Crystal; Theory; Remark; Result
the gas-phase dissociative ionization e⁻ + SnH3(NHtBu) → SnH3 + NHtBu⁺ (rearranged) + 2 e⁻; B2GP-PLYP-D3(BJ)//ωB97X-D3(BJ); not checked against measurements; thermochemical threshold energy at 0 K 7.84 eV
gas-phase reaction CoBr3 → CoBr2 + Br; PBE0-D3(BJ); -; "Co-Br distance to the leaving ligand in the reactant 2.223 Å; total Wiberg-Mayer bond order to the leaving ligand 0.83; relaxed force constant of the bond that breaks 213 N/m; Bader charge on the leaving ligand in the reactant -0.39 e; electronic dissociation energy to unrelaxed fragments 202 kJ/mol"